Calculated properties

The reaction Ru(tmm)(CO)3 → Ru(tmm)(CO)2* + CO (Ru(tmm)(CO)3 = tricarbonyl(trimethylenemethane)ruthenium) at a full inhibitor layer of (dimethylamino)trimethylsilane (bound by SiMe3(NMe2) → SiC4H12N* + CH3*; 0.9 per nm²) on bare a-Al2O3 (10 Pa gas pressure, 1.11 nm² cell) was studied in transition-state theory on ωB97M-V//r2SCAN+rVV10 (remark: not checked against measurements; an unconfirmed saddle; one patch of a glass that a learned potential made; the separated products may be too high; with estimated vibrations), where its common logarithm of the net per-site reaction rate in s⁻¹ at 150 °C, competition from other reactions ignored equals -7.2, its common logarithm of the net per-site reaction rate in s⁻¹ at 250 °C, competition from other reactions ignored equals -5.9 and its common logarithm of the net per-site reaction rate in s⁻¹ at 350 °C, competition from other reactions ignored equals -5.1.
AlCl3 adsorbed on a full inhibitor layer of butanethiol (bound by BuSH → C4H9S* + ½ H2; 6.1 per nm²), less one molecule per cell, on bare tungsten(110) (surface cell area 1.48 nm²) was studied in transition-state theory on rev-vdW-DF2//r2SCAN+rVV10 (remark: not checked against measurements; it binds more strongly between the inhibitors; the reference layer relaxed to a lower form; with estimated vibrations), where its log10(k_des/s⁻¹) for molecular desorption at 150 °C equals 12.5.